First-principles data

Crystal  System  Method  Remark  Result
W (110), bare  reaction Si2Cl6 → Si2Cl6* (between the inhibitors) at a full inhibitor layer of (dimethylamino)trimethylsilane (bound by SiMe3(NMe2) → SiC5H14N* + ½ H2; 2.0 per nm²), lateral cell area 1.48 nm², under 10 Pa of gas  transition-state theory on optB88-vdW//r²SCAN+rVV10  not checked against measurements; from a constrained structure, not a true saddle; other bonds change too; the inhibitors move aside, over an unknown barrier; the top may be a constrained point on the way into the layer; with estimated vibrations  log10 of the net rate per site in s⁻¹, ignoring competing reactions (250 °C) -9.7; log10 of the net rate per site in s⁻¹, ignoring competing reactions (400 °C) -7.7; log10 of the net rate per site in s⁻¹, ignoring competing reactions (550 °C) -6.4
Cu (111), bare  reaction [C2H3O2]* + Ru(dmbd)(CO)3 → [C2H3O2]Ru(dmbd)(CO)2* + CO (Ru(dmbd)(CO)3 = tricarbonyl(2,3-dimethylbutadiene)ruthenium) at a full inhibitor layer of acetic acid (bound by AcOH → C2H3O2* + ½ H2; 6.7 per nm²), lateral cell area 1.48 nm², under 10 Pa of gas  transition-state theory on optB88-vdW//r²SCAN+rVV10  not checked against measurements; an unconfirmed saddle; with estimated vibrations  log10 of the net rate per site in s⁻¹, ignoring competing reactions (150 °C) -19.9; log10 of the net rate per site in s⁻¹, ignoring competing reactions (250 °C) -16.8; log10 of the net rate per site in s⁻¹, ignoring competing reactions (350 °C) -14.6
amorphous SiO2 with 4.1 OH per nm²  reaction MoF6 → MoF5* + F* at a full inhibitor layer of bis(dimethylamino)dimethylsilane (bound by SiMe2(NMe2)2 + H* → SiC4H12N* + C2H7N; 2.1 per nm²), 1.45 nm² cell, gas at 10 Pa  transition-state theory on optB88-vdW//r²SCAN+rVV10  not checked against measurements; a product has no bond to the surface, and might desorb; one patch of a glass that a learned potential made; the product can fall back, so it assumes a further step that takes 1 s; the slab has a lower form; with estimated vibrations  log10 of the net rate per site in s⁻¹, ignoring competing reactions (250 °C) -11.6; log10 of the net rate per site in s⁻¹, ignoring competing reactions (400 °C) -9.1; log10 of the net rate per site in s⁻¹, ignoring competing reactions (550 °C) -8.5
amorphous Si3N4 film surface with NH2 and NH site densities of 4.3 and 4.3 nm⁻², respectively  reaction C5H7O2* + H* → Hacac at a full inhibitor layer of acetylacetone (enol) (bound by Hacac + NH2* → C5H7O2* + NH3; 3.4 per nm²), simulation cell cross-section 1.16 nm²  transition-state theory on HSE06-D3(BJ)//r²SCAN+rVV10  r2SCAN+rVV10 missed its lab check on layers' densities and losses; a higher saddle may lie on the way; from a constrained structure, not a true saddle; its edge-sharing tetrahedra may be unusually reactive; one patch of a glass that a learned potential made; the loss may only thin the layer; the product isn't quite the equation's; the slab has a lower form; with estimated vibrations  log10 of the net rate per site in s⁻¹, ignoring competing reactions (150 °C) -39.6; log10 of the net rate per site in s⁻¹, ignoring competing reactions (250 °C) -29.5; log10 of the net rate per site in s⁻¹, ignoring competing reactions (350 °C) -22.6; log10 of the net rate per site in s⁻¹, ignoring competing reactions (450 °C) -17.6
bare Mo(110)  reaction Mo(CO)6 → Mo(CO)5* + CO* at a full inhibitor layer of trimethoxy(propyl)silane (bound by Si(nPr)(OMe)3 → SiC5H13O2* + CH2O* + ½ H2; 2.0 per nm²), 1.54 nm² cell, gas at 10 Pa  transition-state theory on r²SCAN+rVV10  not checked against measurements; from a constrained structure, not a true saddle; other bonds change too; the inhibitors move aside, over an unknown barrier; the top may be a constrained point on the way into the layer; with estimated vibrations  log10 of the net rate per site in s⁻¹, ignoring competing reactions (150 °C) -5.4; log10 of the net rate per site in s⁻¹, ignoring competing reactions (250 °C) -4.4; log10 of the net rate per site in s⁻¹, ignoring competing reactions (350 °C) -3.8
pristine TiN(100)  reaction [CHO2]* + MoO2Cl2 → Cl* + [CHO2]MoO2Cl* at a full inhibitor layer of HCOOH (bound by HCOOH → CHO2* + ½ H2; 5.6 per nm²), less one molecule per cell,, lateral cell area 1.78 nm², under 10 Pa of gas  transition-state theory on rev-vdW-DF2//r²SCAN+rVV10  not checked against measurements; the product can fall back, so it assumes a further step that takes 1 s; with estimated vibrations  log10 of the net rate per site in s⁻¹, ignoring competing reactions (250 °C) -5.6; log10 of the net rate per site in s⁻¹, ignoring competing reactions (400 °C) -7.4; log10 of the net rate per site in s⁻¹, ignoring competing reactions (550 °C) -8.6
Ru (0001), bare  reaction RuO4 → RuO3* + O* at a full inhibitor layer of ethanethiol (bound by EtSH → C2H5S* + ½ H2; 6.3 per nm²), less one molecule per cell,, lateral cell area 1.57 nm², under 10 Pa of gas  transition-state theory on optB88-vdW//r²SCAN+rVV10  not checked against measurements; an unconfirmed saddle; its electronic state is in doubt; the inhibitors move aside, over an unknown barrier; with estimated vibrations  log10 of the net rate per site in s⁻¹, ignoring competing reactions (150 °C) 4.3; log10 of the net rate per site in s⁻¹, ignoring competing reactions (250 °C) 4.2; log10 of the net rate per site in s⁻¹, ignoring competing reactions (350 °C) 4.1
hydroxylated m-ZrO2(-111) with 4.5 bridging OH/nm²  reaction [C4H8O]H* + Hf(NMe2)4 → [C4H8O]Hf(NMe2)3* + HNMe2 (Hf(NMe2)4 = tetrakis(dimethylamido)hafnium) at a full inhibitor layer of butanal (bound by butanal + H* → C4H9O*; 3.0 per nm²), less one molecule per cell,, lateral cell area 1.33 nm², under 10 Pa of gas  transition-state theory on optB88-vdW//r²SCAN+rVV10  not checked against measurements; an unconfirmed saddle; the separated products may be too high; with estimated vibrations  log10 of the net rate per site in s⁻¹, ignoring competing reactions (150 °C) 1.3; log10 of the net rate per site in s⁻¹, ignoring competing reactions (250 °C) 0.9; log10 of the net rate per site in s⁻¹, ignoring competing reactions (350 °C) -0.5